Calculated properties

- CdZnSeTe (Pmn2_1), substitutional indium impurity at the zinc site (In_Zn), substituted fraction x = 1/8: r²SCAN+D3(BJ)-ATM theoretical maximum bandgap in the neighbourhood of the Fermi energy 0.662 eV, theoretical highest occupied to lowest unoccupied eigenvalue gap 0.000 eV
- NbW3CN3 (Cm), substitutional bismuth impurity at the tungsten site (Bi_W) (next to 1 C and 5 N), substituted fraction x = 1/9: DFT-HSE06 DOS near EF (about ±0.4 eV) 0.236 states/eV per atom